First-principles data

[DFT-HSE06] Sc2Ti2MoAl3 (F222): energy of mixing ΔE_mix (reference states: Sc4MoAl3 and Ti4MoAl3, both in space group I4/mmm) = 17.15 meV atom⁻¹
[DFT-PBEsol] MgAu6Ag (P-6m2), V(Au) (q = 0) defect (site 1 of 2), 24 atoms/cell: electronic density of states near the Fermi level (within about 0.4 eV) = 0.277 states/eV per atom
[TASK] Ca2NH (Fd-3m), V(N) (q = 0) defect, 32 atoms/cell: total magnetization of the cell = 1 μ_B, largest local spin magnetic moment μ_spin = 0.028 μ_B
[BEEF-vdW] (100) LaBiO3 surface (Pnma), thickness t = 6.5 Å: computed Eg (direct) = 2.593 eV
[PET-OMat-S (machine-learned potential)] MgTiNi2Sb2 (I-42d), Cu(Ni) defect, 1/8 substitution: energy of substitution = 1.0 eV
[r²SCAN+rVV10] (11-20) SrVZnF6 surface (P312), thickness t = 8.1 Å: largest local spin magnetic moment μ_spin = 2.425 μ_B
[mBEEF] (110) InTeS surface (Cmcm), thickness t = 11.3 Å: electronic density of states near the Fermi level (within about 0.2 eV) = 0.221 states/eV per atom
[DFT-HSE06] Mg2PdAu6 (C2/m), (010) surface, 5.9 Å film: electronic density of states near the Fermi level (within about 0.2 eV) = 0.319 states/eV per atom
[DFT-PBEsol] Cu3SbS4 (Pmn2_1), P(Sb) defect, 1/4 substitution: electronic density of states near the Fermi level (within about 0.4 eV) = 0.231 states/eV per atom
[DFT (LDA)] InGa2AlO6 (C2/c), (001) surface, 7.8 Å film: valence band maximum below the vacuum level = 6.7 eV
[DFT-r2SCAN] (100) orthorhombic AgInSe2 surface, thickness t = 3.7 Å: electron affinity χ = 3.7 eV
[DFT-r2SCAN] BaS (P6_3/mmc): computed bandgap = 2.3 eV; vs expt.: BaS (rock salt, Fm-3m): band gap 3.8 eV (indirect)
[HISS+SOC] (110) MgYHgTl surface (F-43m), thickness t = 15.3 Å (remark: doubtful: it includes the strain energy of another functional's geometry): γ_surf = 0.8 J/m²
[MEAM (force field)] Fe2CoNi4 (I4/mmm): wavenumber of the lowest-lying optical phonon at the Brillouin zone centre (negative if imaginary) = 73.28 cm-1
[r²SCAN+rVV10] Hg2SSe (I-42d), (110) surface, 8.5 Å film: valence band maximum below the vacuum level = 5.6 eV
[optPBE-vdW] Hf2Co12Si7 (P-6), V(Co) (q = 0) defect (11-fold site), 42-site supercell, all Δμ = 0 relative to the elemental phases (remark: doubtful: it includes the strain energy of another functional's geometry): formation energy = 1.1 eV